Q: What does r2SCAN + transition-state theory with r2SCAN vibrations give for Al1 Mo3 (Pm3̄n, #223) (no deviation from stoichiometry) (remark: this method missed its lab check on diffusion in compounds; a lower path may exist)?
A: The Arrhenius activation energy of the Mo net-transport diffusion coefficient (not the tracer one) at 300 °C is 4.78 eV, the base-10 logarithm of the net-transport diffusion coefficient of molybdenum, as distinct from its tracer value, in cm²/s at 100 °C is -65.4, the base-10 logarithm of the net-transport diffusion coefficient of molybdenum, as distinct from its tracer value, in cm²/s at 300 °C is -42.9, the base-10 logarithm of the net-transport diffusion coefficient of molybdenum, as distinct from its tracer value, in cm²/s at 400 °C is -36.6, the pre-exponential factor of the net-transport (not tracer) diffusion coefficient of Mo is 0.2 cm²/s and the V_a of D_Mo (net-transport diffusivity, not tracer) is 0.69 atomic volumes.